Computed values

We ran r2SCAN+rVV10 on a regular Si-N bond near the interface of Si3N4 on the polar faces of Al0.25Ga0.75N (1.1 Å into the amorphous Si3N4 from interface 2, the N face, (000-1), of Al0.25Ga0.75N against Si3N4, total charge 0, reaction: Si-N + H2O → Si-OH + H-N) (remark: one path at one site in one model; the bonds that change differ from those named; an end point may not be fully relaxed; may include a change elsewhere in the stack; more than one step, with one saddle converged; not checked against measurements) and found that its E_TS relative to neutral site + H2O(g) is 1.54 eV.